Computed values

Mn<sub>3</sub>Cu<sub>2</sub>Te<sub>4</sub> (space group Pbcn)
functional: DFT-r2SCAN
maximum atomic magnetic moment μ<sub>max</sub>: 4.42 μB
net magnetization: 0.00 T
energy by which FM order is favored over the best competing order: -97.8 meV per magnetic atom

TaSr<sub>2</sub>P<sub>2</sub> (space group Pnma)
functional: DFT-r2SCAN
magnetization M: 0.00 μ_B/atom

AlW<sub>2</sub>Ti (space group Fm-3m)
functional: DFT-r2SCAN
atomic volume: 15.5 Å^3/atom

V8WGe (space group R-3m)
functional: DFT-r2SCAN
ρ: 8.04 g/cm^3
ΔE vs. competing phases: 31 meV per atom
cohesive energy per atom: 5.07 eV per atom
density of states at the Fermi level: 0.90 per eV per atom

MoLuGe (space group Pnma)
functional: PET-MAD, harmonic, on a structure that the potential relaxed and DFT didn't
frequency of the softest zone-centre optic mode with a machine-learning interatomic potential (negative when imaginary): 77 cm-1
maximum phonon frequency at Γ from a machine-learned interatomic potential (no NAC): 239 cm-1
MLIP-predicted frequency of the softest cell-doubling mode (negative for an unstable mode): 48 cm-1
largest imaginary phonon frequency from a machine-learning potential (given as negative, 0 if none): 0 cm-1
phonon ω<sub>max</sub> (MLIP): 239 cm-1
mean phonon frequency ⟨ω⟩ (MLIP): 151 cm-1

YYbI<sub>5</sub> (space group P-3)
functional: r2SCAN+rVV10
ρ: 5.20 g/cm^3
ΔE vs. competing phases: 1 meV per atom
cohesive energy per atom: 3.65 eV per atom

V<sub>2</sub>Ba<sub>3</sub>O<sub>7</sub> (space group P2<sub>1</sub>/c)
functional: DFT-r2SCAN
atomic volume: 18.9 Å^3/atom

CoRhGe (space group Pnma), no spin
functional: DFT-r2SCAN
ρ: 10.31 g/cm^3
cohesive energy per atom: 4.83 eV per atom
density of states at the Fermi level: 1.012 per eV per atom

NbFeO<sub>2</sub>F<sub>4</sub> (space group C2/c)
functional: r2SCAN+U+rVV10
ρ: 4.08 g/cm^3
ΔE vs. competing phases: 7 meV per atom

W<sub>2</sub>Fe<sub>4</sub>MgBa<sub>5</sub>KRbO<sub>19</sub> (space group P6<sub>3</sub>mc)
functional: DFT-r2SCAN
enthalpy of formation: -2.51 eV per atom

Cu<sub>8</sub>PdNi<sub>3</sub>Mn<sub>4</sub> (space group P4/mmm)
functional: DFT-r2SCAN
atomic volume: 12.1 Å^3/atom

VGe<sub>2</sub> (space group P6<sub>2</sub>22)
functional: DFT-r2SCAN
atomic volume: 14.4 Å^3/atom

GeBr2 (space group Fd-3m)
functional: DFT-r2SCAN
shear modulus μ: 9 GPa
Young's modulus of elasticity: 23 GPa

PuTh<sub>2</sub>La<sub>2</sub> (space group I4/mmm)
functional: r2SCAN+rVV10
B<sub>0</sub>: 40 GPa

AlNaTe<sub>2</sub> (space group I-42d)
functional: AFQMC on cohesion (against r2SCAN)
auxiliary-field quantum Monte Carlo correction to the cohesive energy: 0.05 eV per atom

Nb<sub>2</sub>TiSrN<sub>5</sub> (space group Pm)
functional: DFT-r2SCAN
remark: the magnetic order is undecided
magnetization M: 0.06 μ_B/atom

WInN<sub>3</sub> (space group C2/m)
functional: DFT-r2SCAN
ρ: 8.38 g/cm^3
ΔE vs. competing phases: 69 meV per atom
cohesive energy per atom: 5.20 eV per atom

Na3Mn2P3 (space group Pmma)
functional: DFT-r2SCAN
atomic volume: 19.2 Å^3/atom

NiSiO<sub>4</sub> (space group P1)
functional: r2SCAN+U
atomic volume: 12.1 Å^3/atom

Al<sub>2</sub>Si<sub>2</sub>O<sub>7</sub> (space group P-1)
functional: DFT-HSE06
theoretical smallest direct gap: 7.74 eV

CdC<sub>2</sub>Br<sub>2</sub> (space group P-3m1)
functional: r2SCAN with spin-orbit coupling
r2SCAN+SOC band gap: 0.00 eV

GaScSiO<sub>5</sub> (space group P-1)
functional: DFT-r2SCAN
enthalpy of formation: -2.96 eV per atom

MoFeBiPbO<sub>6</sub>F (space group Cc)
functional: r2SCAN+rVV10
magnetization M: 0.00 μ_B/atom

B2Ni2Tc(122) surface (space group Pmmm), no spin
functional: DFT-r2SCAN
surface energy per unit area: 2.63 J/m²